We ran GGA-PBEsol on pseudomorphic Ni/Ta(110) (remark: the same calculation in r2SCAN+rVV10 missed its lab check on wetting) and found that its formation energy per atom of monolayer 1 relative to the unstrained bulk metal (negative = wetting) is -0.28 eV, its differential formation energy per atom of monolayer 2 (reference: unstrained bulk metal) is 0.75 eV, its differential formation energy per atom of monolayer 3 (reference: unstrained bulk metal) is 0.41 eV, its change in surface energy on adding the first monolayer, relative to the bulk metal is -0.60 J/m^2, its per-atom atomization energy of the first adsorbed monolayer, to free atoms and the bare substrate is 5.74 eV and its energy per atom for the first ML to go subsurface, under the outermost substrate layer is 0.46 eV. We ran GGA-PBEsol on pseudomorphic Ru/Cu(111) (remark: the same calculation in r2SCAN+rVV10 missed its lab check on wetting) and found that its formation energy per atom of monolayer 1 relative to the unstrained bulk metal (negative = wetting) is 0.94 eV, its differential formation energy per atom of monolayer 2 (reference: unstrained bulk metal) is 0.23 eV, its differential formation energy per atom of monolayer 3 (reference: unstrained bulk metal) is 0.34 eV, its change in surface energy on adding the first monolayer, relative to the bulk metal is 2.73 J/m^2, its per-atom atomization energy of the first adsorbed monolayer, to free atoms and the bare substrate is 6.83 eV and its energy per atom for the first ML to go subsurface, under the outermost substrate layer is -0.09 eV. We ran RPBE on pseudomorphic Ru/Mo(100) (remark: the same calculation in r2SCAN+rVV10 missed its lab check on wetting) and found that its formation energy per atom of monolayer 1 relative to the unstrained bulk metal (negative = wetting) is -0.47 eV, its differential formation energy per atom of monolayer 2 (reference: unstrained bulk metal) is 0.88 eV, its differential formation energy per atom of monolayer 3 (reference: unstrained bulk metal) is 0.47 eV, its change in surface energy on adding the first monolayer, relative to the bulk metal is -0.75 J/m^2, its per-atom atomization energy of the first adsorbed monolayer, to free atoms and the bare substrate is 6.45 eV and its energy per atom for the first ML to go subsurface, under the outermost substrate layer is 0.84 eV. When pseudomorphic Pt/Zr(0001) is calculated with GGA-PBEsol (remark: the same calculation in r2SCAN+rVV10 missed its lab check on wetting), the formation energy per atom of monolayer 1 relative to the unstrained bulk metal (negative = wetting) is -1.02 eV, the differential formation energy per atom of monolayer 2 (reference: unstrained bulk metal) is 1.03 eV, the differential formation energy per atom of monolayer 3 (reference: unstrained bulk metal) is 0.47 eV, the change in surface energy on adding the first monolayer, relative to the bulk metal is -1.87 J/m^2 and the energy per atom for the first ML to go subsurface, under the outermost substrate layer is -0.01 eV. When pseudomorphic Al on Ta(100) is calculated with GGA-PBEsol (remark: the same calculation in r2SCAN+rVV10 missed its lab check on wetting), the formation energy per atom of monolayer 1 relative to the unstrained bulk metal (negative = wetting) is -1.25 eV, the differential formation energy per atom of monolayer 2 (reference: unstrained bulk metal) is 0.21 eV, the differential formation energy per atom of monolayer 3 (reference: unstrained bulk metal) is -0.12 eV, the change in surface energy on adding the first monolayer, relative to the bulk metal is -1.86 J/m^2, the per-atom atomization energy of the first adsorbed monolayer, to free atoms and the bare substrate is 5.06 eV and the energy per atom for the first ML to go subsurface, under the outermost substrate layer is 1.45 eV. When pseudomorphic Ir on bare TaC(100) is calculated with RPBE (remark: the same calculation in r2SCAN+rVV10 missed its lab check on wetting), the formation energy per atom of monolayer 1 relative to the unstrained bulk metal (negative = wetting) is 0.90 eV, the differential formation energy per atom of monolayer 2 (reference: unstrained bulk metal) is 0.71 eV, the differential formation energy per atom of monolayer 3 (reference: unstrained bulk metal) is 0.22 eV, the change in surface energy on adding the first monolayer, relative to the bulk metal is 1.46 J/m^2 and the per-atom atomization energy of the first adsorbed monolayer, to free atoms and the bare substrate is 5.63 eV. We ran r2SCAN+rVV10 on pseudomorphic Au/Mo(100) (remark: this method missed its lab check on wetting; the slab's magnetism may be an artefact) and found that its formation energy per atom of monolayer 1 relative to the unstrained bulk metal (negative = wetting) is -0.77 eV, its differential formation energy per atom of monolayer 2 (reference: unstrained bulk metal) is -0.03 eV, its differential formation energy per atom of monolayer 3 (reference: unstrained bulk metal) is 0.03 eV, its change in surface energy on adding the first monolayer, relative to the bulk metal is -1.24 J/m^2, its per-atom atomization energy of the first adsorbed monolayer, to free atoms and the bare substrate is 4.59 eV and its energy per atom for the first ML to go subsurface, under the outermost substrate layer is 2.30 eV. When pseudomorphic Ru/Re(0001) is calculated with rev-vdW-DF2 (remark: the same calculation in r2SCAN+rVV10 missed its lab check on wetting), the formation energy per atom of monolayer 1 relative to the unstrained bulk metal (negative = wetting) is -0.29 eV, the differential formation energy per atom of monolayer 2 (reference: unstrained bulk metal) is 0.28 eV, the differential formation energy per atom of monolayer 3 (reference: unstrained bulk metal) is 0.01 eV, the change in surface energy on adding the first monolayer, relative to the bulk metal is -0.70 J/m^2, the per-atom atomization energy of the first adsorbed monolayer, to free atoms and the bare substrate is 7.45 eV and the energy per atom for the first ML to go subsurface, under the outermost substrate layer is 0.27 eV. When pseudomorphic Ir/Ag(111) is calculated with GGA-PBEsol (remark: the same calculation in r2SCAN+rVV10 missed its lab check on wetting), the formation energy per atom of monolayer 1 relative to the unstrained bulk metal (negative = wetting) is 1.42 eV, the differential formation energy per atom of monolayer 2 (reference: unstrained bulk metal) is 0.14 eV, the differential formation energy per atom of monolayer 3 (reference: unstrained bulk metal) is 0.13 eV, the change in surface energy on adding the first monolayer, relative to the bulk metal is 3.19 J/m^2, the per-atom atomization energy of the first adsorbed monolayer, to free atoms and the bare substrate is 6.96 eV and the energy per atom for the first ML to go subsurface, under the outermost substrate layer is -0.43 eV. We ran rev-vdW-DF2 on a coherently strained Al film on a WS2 monolayer (remark: the same calculation in r2SCAN+rVV10 missed its lab check on wetting) and found that its formation energy per atom of monolayer 1 relative to the unstrained bulk metal (negative = wetting) is 0.94 eV, its differential formation energy per atom of monolayer 2 (reference: unstrained bulk metal) is 0.21 eV, its differential formation energy per atom of monolayer 3 (reference: unstrained bulk metal) is 0.05 eV, its change in surface energy on adding the first monolayer, relative to the bulk metal is 1.72 J/m^2 and its per-atom atomization energy of the first adsorbed monolayer, to free atoms and the bare substrate is 2.41 eV. We ran r2SCAN+rVV10 on pseudomorphic Pd on Ag(100) (remark: this method missed its lab check on wetting; this method wrongly makes the bulk metal magnetic) and found that its formation energy per atom of monolayer 1 relative to the unstrained bulk metal (negative = wetting) is 0.29 eV, its differential formation energy per atom of monolayer 2 (reference: unstrained bulk metal) is 0.10 eV, its differential formation energy per atom of monolayer 3 (reference: unstrained bulk metal) is 0.00 eV and its change in surface energy on adding the first monolayer, relative to the bulk metal is 0.56 J/m^2. We ran GGA-PBEsol on pseudomorphic Mo/Re(0001) (remark: the same calculation in r2SCAN+rVV10 missed its lab check on wetting) and found that its formation energy per atom of monolayer 1 relative to the unstrained bulk metal (negative = wetting) is 0.26 eV, its differential formation energy per atom of monolayer 2 (reference: unstrained bulk metal) is 0.34 eV, its differential formation energy per atom of monolayer 3 (reference: unstrained bulk metal) is 0.37 eV, its change in surface energy on adding the first monolayer, relative to the bulk metal is 0.63 J/m^2, its per-atom atomization energy of the first adsorbed monolayer, to free atoms and the bare substrate is 6.86 eV and its energy per atom for the first ML to go subsurface, under the outermost substrate layer is 0.29 eV. When pseudomorphic Fe on Pt(111) is calculated with GGA-PBEsol (remark: the same calculation in r2SCAN+rVV10 missed its lab check on wetting), the formation energy per atom of monolayer 1 relative to the unstrained bulk metal (negative = wetting) is 0.30 eV, the differential formation energy per atom of monolayer 2 (reference: unstrained bulk metal) is 0.20 eV, the differential formation energy per atom of monolayer 3 (reference: unstrained bulk metal) is 0.29 eV, the change in surface energy on adding the first monolayer, relative to the bulk metal is 0.72 J/m^2, the per-atom atomization energy of the first adsorbed monolayer, to free atoms and the bare substrate is 5.36 eV and the energy per atom for the first ML to go subsurface, under the outermost substrate layer is -0.92 eV. We ran RPBE on pseudomorphic Fe/Au(110) (remark: the same calculation in r2SCAN+rVV10 missed its lab check on wetting; includes a change of the substrate itself; a form with a torn or sheared substrate is lower) and found that its formation energy per atom of monolayer 1 relative to the unstrained bulk metal (negative = wetting) is 0.93 eV, its change in surface energy on adding the first monolayer, relative to the bulk metal is 1.20 J/m^2, its per-atom atomization energy of the first adsorbed monolayer, to free atoms and the bare substrate is 3.34 eV and its energy per atom for the first ML to go subsurface, under the outermost substrate layer is -0.29 eV. When pseudomorphic Cu on fcc Co(100) is calculated with rev-vdW-DF2 (remark: the same calculation in r2SCAN+rVV10 missed its lab check on wetting), the formation energy per atom of monolayer 1 relative to the unstrained bulk metal (negative = wetting) is -0.23 eV, the differential formation energy per atom of monolayer 2 (reference: unstrained bulk metal) is 0.00 eV, the differential formation energy per atom of monolayer 3 (reference: unstrained bulk metal) is 0.00 eV, the change in surface energy on adding the first monolayer, relative to the bulk metal is -0.61 J/m^2, the per-atom atomization energy of the first adsorbed monolayer, to free atoms and the bare substrate is 3.83 eV and the energy per atom for the first ML to go subsurface, under the outermost substrate layer is 0.60 eV. When pseudomorphic Os/Ag(111) is calculated with r2SCAN+rVV10 (remark: this method missed its lab check on wetting), the formation energy per atom of monolayer 1 relative to the unstrained bulk metal (negative = wetting) is 2.39 eV, the differential formation energy per atom of monolayer 2 (reference: unstrained bulk metal) is -0.29 eV, the differential formation energy per atom of monolayer 3 (reference: unstrained bulk metal) is 0.15 eV, the change in surface energy on adding the first monolayer, relative to the bulk metal is 5.31 J/m^2, the per-atom atomization energy of the first adsorbed monolayer, to free atoms and the bare substrate is 6.18 eV and the energy per atom for the first ML to go subsurface, under the outermost substrate layer is -0.47 eV. When a coherently strained Pb film on a WSe2 monolayer is calculated with GGA-PBEsol (remark: the same calculation in r2SCAN+rVV10 missed its lab check on wetting), the formation energy per atom of monolayer 1 relative to the unstrained bulk metal (negative = wetting) is 0.52 eV, the differential formation energy per atom of monolayer 2 (reference: unstrained bulk metal) is -0.10 eV, the differential formation energy per atom of monolayer 3 (reference: unstrained bulk metal) is 0.16 eV and the change in surface energy on adding the first monolayer, relative to the bulk metal is 0.91 J/m^2. We ran rev-vdW-DF2 on pseudomorphic Re/WC(0001) with a clean, W-terminated substrate (remark: the same calculation in r2SCAN+rVV10 missed its lab check on wetting; a layer relaxed to another structure in this method) and found that its formation energy per atom of monolayer 1 relative to the unstrained bulk metal (negative = wetting) is 0.41 eV, its differential formation energy per atom of monolayer 2 (reference: unstrained bulk metal) is -0.29 eV, its change in surface energy on adding the first monolayer, relative to the bulk metal is 0.90 J/m^2 and its per-atom atomization energy of the first adsorbed monolayer, to free atoms and the bare substrate is 7.67 eV. When a coherently strained Pt film on a MoS2 monolayer is calculated with rev-vdW-DF2 (remark: the same calculation in r2SCAN+rVV10 missed its lab check on wetting), the formation energy per atom of monolayer 1 relative to the unstrained bulk metal (negative = wetting) is 1.81 eV, the differential formation energy per atom of monolayer 2 (reference: unstrained bulk metal) is 0.27 eV, the differential formation energy per atom of monolayer 3 (reference: unstrained bulk metal) is 0.17 eV and the change in surface energy on adding the first monolayer, relative to the bulk metal is 3.34 J/m^2. When pseudomorphic W/Al(111) is calculated with r2SCAN+rVV10 (remark: this method missed its lab check on wetting), the formation energy per atom of monolayer 1 relative to the unstrained bulk metal (negative = wetting) is 1.29 eV, the differential formation energy per atom of monolayer 2 (reference: unstrained bulk metal) is 0.24 eV, the differential formation energy per atom of monolayer 3 (reference: unstrained bulk metal) is 0.45 eV, the change in surface energy on adding the first monolayer, relative to the bulk metal is 3.01 J/m^2, the per-atom atomization energy of the first adsorbed monolayer, to free atoms and the bare substrate is 7.06 eV and the energy per atom for the first ML to go subsurface, under the outermost substrate layer is -1.11 eV. When pseudomorphic Ru/WC(0001) with a clean, W-terminated substrate is calculated with RPBE (remark: the same calculation in r2SCAN+rVV10 missed its lab check on wetting), the formation energy per atom of monolayer 1 relative to the unstrained bulk metal (negative = wetting) is -0.43 eV, the differential formation energy per atom of monolayer 2 (reference: unstrained bulk metal) is 0.51 eV, the differential formation energy per atom of monolayer 3 (reference: unstrained bulk metal) is 0.11 eV, the change in surface energy on adding the first monolayer, relative to the bulk metal is -0.95 J/m^2 and the per-atom atomization energy of the first adsorbed monolayer, to free atoms and the bare substrate is 6.41 eV. When pseudomorphic Os/Mg(0001) is calculated with GGA-PBEsol (remark: the same calculation in r2SCAN+rVV10 missed its lab check on wetting), the formation energy per atom of monolayer 1 relative to the unstrained bulk metal (negative = wetting) is 3.08 eV, the differential formation energy per atom of monolayer 2 (reference: unstrained bulk metal) is 0.76 eV, the differential formation energy per atom of monolayer 3 (reference: unstrained bulk metal) is 0.84 eV, the change in surface energy on adding the first monolayer, relative to the bulk metal is 5.64 J/m^2, the per-atom atomization energy of the first adsorbed monolayer, to free atoms and the bare substrate is 6.39 eV and the energy per atom for the first ML to go subsurface, under the outermost substrate layer is -1.52 eV. We ran GGA-PBEsol on pseudomorphic Fe on W(110) (remark: the same calculation in r2SCAN+rVV10 missed its lab check on wetting) and found that its formation energy per atom of monolayer 1 relative to the unstrained bulk metal (negative = wetting) is -0.07 eV, its differential formation energy per atom of monolayer 2 (reference: unstrained bulk metal) is 0.12 eV, its differential formation energy per atom of monolayer 3 (reference: unstrained bulk metal) is 0.31 eV, its change in surface energy on adding the first monolayer, relative to the bulk metal is -0.16 J/m^2, its per-atom atomization energy of the first adsorbed monolayer, to free atoms and the bare substrate is 5.73 eV and its energy per atom for the first ML to go subsurface, under the outermost substrate layer is 0.52 eV. We ran GGA-PBEsol on pseudomorphic Ru on the (111) surface of fcc Co (remark: the same calculation in r2SCAN+rVV10 missed its lab check on wetting) and found that its formation energy per atom of monolayer 1 relative to the unstrained bulk metal (negative = wetting) is 0.65 eV, its differential formation energy per atom of monolayer 2 (reference: unstrained bulk metal) is 0.69 eV, its differential formation energy per atom of monolayer 3 (reference: unstrained bulk metal) is 0.73 eV, its change in surface energy on adding the first monolayer, relative to the bulk metal is 2.00 J/m^2, its per-atom atomization energy of the first adsorbed monolayer, to free atoms and the bare substrate is 7.12 eV and its energy per atom for the first ML to go subsurface, under the outermost substrate layer is 0.17 eV. We ran GGA-PBEsol on pseudomorphic V on Al(110) (remark: the same calculation in r2SCAN+rVV10 missed its lab check on wetting) and found that its formation energy per atom of monolayer 1 relative to the unstrained bulk metal (negative = wetting) is 1.08 eV, its change in surface energy on adding the first monolayer, relative to the bulk metal is 1.52 J/m^2 and its energy per atom for the first ML to go subsurface, under the outermost substrate layer is -1.23 eV. When pseudomorphic Cu on Ag(111) is calculated with rev-vdW-DF2 (remark: the same calculation in r2SCAN+rVV10 missed its lab check on wetting), the formation energy per atom of monolayer 1 relative to the unstrained bulk metal (negative = wetting) is 0.49 eV, the differential formation energy per atom of monolayer 2 (reference: unstrained bulk metal) is 0.19 eV, the differential formation energy per atom of monolayer 3 (reference: unstrained bulk metal) is 0.19 eV, the change in surface energy on adding the first monolayer, relative to the bulk metal is 1.07 J/m^2, the per-atom atomization energy of the first adsorbed monolayer, to free atoms and the bare substrate is 3.11 eV and the energy per atom for the first ML to go subsurface, under the outermost substrate layer is -0.24 eV. When pseudomorphic Ag/Pt(100) is calculated with GGA-PBEsol (remark: the same calculation in r2SCAN+rVV10 missed its lab check on wetting), the formation energy per atom of monolayer 1 relative to the unstrained bulk metal (negative = wetting) is -0.50 eV, the differential formation energy per atom of monolayer 2 (reference: unstrained bulk metal) is -0.02 eV, the differential formation energy per atom of monolayer 3 (reference: unstrained bulk metal) is 0.00 eV, the change in surface energy on adding the first monolayer, relative to the bulk metal is -1.04 J/m^2, the per-atom atomization energy of the first adsorbed monolayer, to free atoms and the bare substrate is 3.59 eV and the energy per atom for the first ML to go subsurface, under the outermost substrate layer is 0.63 eV. We ran GGA-PBEsol on pseudomorphic Ir on Pd(100) (remark: the same calculation in r2SCAN+rVV10 missed its lab check on wetting) and found that its formation energy per atom of monolayer 1 relative to the unstrained bulk metal (negative = wetting) is 0.89 eV, its differential formation energy per atom of monolayer 2 (reference: unstrained bulk metal) is -0.18 eV, its differential formation energy per atom of monolayer 3 (reference: unstrained bulk metal) is 0.02 eV, its change in surface energy on adding the first monolayer, relative to the bulk metal is 1.90 J/m^2, its per-atom atomization energy of the first adsorbed monolayer, to free atoms and the bare substrate is 7.48 eV and its energy per atom for the first ML to go subsurface, under the outermost substrate layer is -0.60 eV. We ran GGA-PBEsol on pseudomorphic Rh/Nb(110) (remark: the same calculation in r2SCAN+rVV10 missed its lab check on wetting) and found that its formation energy per atom of monolayer 1 relative to the unstrained bulk metal (negative = wetting) is -0.45 eV, its differential formation energy per atom of monolayer 2 (reference: unstrained bulk metal) is 0.71 eV, its differential formation energy per atom of monolayer 3 (reference: unstrained bulk metal) is 0.26 eV, its change in surface energy on adding the first monolayer, relative to the bulk metal is -0.95 J/m^2, its per-atom atomization energy of the first adsorbed monolayer, to free atoms and the bare substrate is 7.12 eV and its energy per atom for the first ML to go subsurface, under the outermost substrate layer is 0.17 eV. When pseudomorphic Fe on Rh(100) is calculated with rev-vdW-DF2 (remark: the same calculation in r2SCAN+rVV10 missed its lab check on wetting), the formation energy per atom of monolayer 1 relative to the unstrained bulk metal (negative = wetting) is 0.08 eV, the differential formation energy per atom of monolayer 2 (reference: unstrained bulk metal) is 0.07 eV, the differential formation energy per atom of monolayer 3 (reference: unstrained bulk metal) is 0.02 eV, the change in surface energy on adding the first monolayer, relative to the bulk metal is 0.17 J/m^2, the per-atom atomization energy of the first adsorbed monolayer, to free atoms and the bare substrate is 4.96 eV and the energy per atom for the first ML to go subsurface, under the outermost substrate layer is -0.24 eV. When pseudomorphic Fe/Ir(100) is calculated with RPBE (remark: the same calculation in r2SCAN+rVV10 missed its lab check on wetting), the formation energy per atom of monolayer 1 relative to the unstrained bulk metal (negative = wetting) is -0.20 eV, the differential formation energy per atom of monolayer 2 (reference: unstrained bulk metal) is 0.03 eV, the differential formation energy per atom of monolayer 3 (reference: unstrained bulk metal) is -0.02 eV, the change in surface energy on adding the first monolayer, relative to the bulk metal is -0.42 J/m^2, the per-atom atomization energy of the first adsorbed monolayer, to free atoms and the bare substrate is 4.47 eV and the energy per atom for the first ML to go subsurface, under the outermost substrate layer is -0.02 eV. We ran RPBE on pseudomorphic palladium on the bare (0001) surface of θ-phase TaN terminated by tantalum (remark: the same calculation in r2SCAN+rVV10 missed its lab check on wetting; this method wrongly makes the bulk metal magnetic) and found that its formation energy per atom of monolayer 1 relative to the unstrained bulk metal (negative = wetting) is -1.27 eV, its differential formation energy per atom of monolayer 2 (reference: unstrained bulk metal) is 0.00 eV, its differential formation energy per atom of monolayer 3 (reference: unstrained bulk metal) is 0.14 eV and its change in surface energy on adding the first monolayer, relative to the bulk metal is -2.73 J/m^2.